Fr2LiCeI6 (Fm-3m) was studied in r2SCAN+U, where its mean Bader charge (Fr) equals 0.87 e, its mean Bader charge (Li) equals 0.92 e, its mean Bader charge (Ce) equals 1.85 e and its mean Bader charge (I) equals -0.75 e. In₅As₃S₃ (Pmm2, orthorhombic) was studied in r2SCAN+rVV10, where its mean Bader charge (In) equals 1.04 e, its mean Bader charge (As) equals -0.84 e and its mean Bader charge (S) equals -0.89 e.